crystal	case	functional	shortest Mo–Mo bond length [Å]	upper end of the Mo–Mo bond-length range [Å]	surface–adsorbate Mo–N bond length [Å]
pristine molybdenum (110) substrate	surface Mo atom (bonded to 10 Mo, and to N of the adsorbate; 0.1 Å above the adsorbate-free surface's top heavy atom) beside intact adsorbed SiMe3(NHSiMe3), surface concentration Γ = 0.89 nm⁻²	r²SCAN+rVV10	2.73	3.18	2.61